{"formula": "pyrochlore Lu2Ti2O7", "sg": "Fd-3m", "case": "wavelength: 193", "xc": "HSE06 with independent particles", "α at 193 nm based on the HSE06 electronic structure [per μm]": 57.70, "HSE06 high-frequency dielectric constant in the independent-particle approximation": 4.59, "V_d (HSE06 bands)": 26.7}
{"formula": "cubic Cs3VTe4", "sg": "No. 198", "xc": "HSE06", "theoretical band-gap energy [eV]": 1.77}
{"formula": "orthorhombic ScNi2Cu2Zn", "sg": "No. 65", "xc": "PBEsol", "bulk modulus [GPa]": 147}
{"formula": "fcc Fe23B6", "case": "(111) facet", "xc": "r²SCAN", "vacuum work function [eV]": 4.08}
{"formula": "wolframite-type magnesium tungstate", "xc": "Meep, on r2SCAN+U with the gap of HSE06", "wire-grid polarizer extinction ratio at 193 nm [dB]": 36.6, "wire-grid transmittance T at λ = 193 nm [%]": 24}
{"formula": "cubic ScHO", "sg": "No. 216", "xc": "an optimally tuned hybrid (PBE-based)", "theoretical E_g^dir − E_g (optimally tuned hybrid) [eV]": 0.73, "optimally tuned α_SR [%]": 36.2, "WF spread Ω for the orbital used to tune the hybrid [Å²]": 1.38}
{"formula": "monoclinic Ag3PS4 (silver thiophosphate)", "sg": "No. 8", "xc": "r2SCAN+rVV10", "modulus of elasticity in shear [GPa]": 14, "Young's modulus E [GPa]": 37}
{"formula": "Sc2PdAg", "sg": "Fm-3m", "xc": "phonons alone in r2SCAN, at 300 K", "electron λ_mfp (300 K, r2SCAN) [nm]": 5.1}
{"formula": "orthorhombic ZnGa2GeN4", "sg": "No. 36", "case": "temperature: 300", "xc": "HSE06", "BTE-predicted c-direction phonon thermal conductivity κ_ph at 300 K in HSE06 [W/mK]": 104.15}
{"formula": "Zr2InC MAX phase", "case": "spin-orbit: if heavy", "xc": "r²SCAN", "line resistivity at 8 nm linewidth and 300 K (square cross-section, r2SCAN with any spin-orbit coupling correction) [μΩ·cm]": 21.4}
{"formula": "monoclinic Li2I3", "sg": "No. 12", "xc": "HSE06", "theoretical band-gap energy [eV]": 2.54}
{"formula": "W3Tc", "sg": "Fm-3m", "xc": "r²SCAN", "modulus of elasticity in shear [GPa]": 152, "Young's modulus E [GPa]": 395}